{"formula": "Cd₄MnS₄Se", "sg": "I4̄", "xc": "GGA-PBEsol", "remark": "without LO-TO splitting", "maximum zone-center phonon frequency (no LO-TO splitting) [1/cm]": 300}
{"formula": "Y₆GaSb₂", "sg": "P6̄2m", "xc": "PET-OMat-S (machine-learned potential)", "remark": "without LO-TO splitting", "maximum zone-center phonon frequency (no LO-TO splitting) [1/cm]": 192}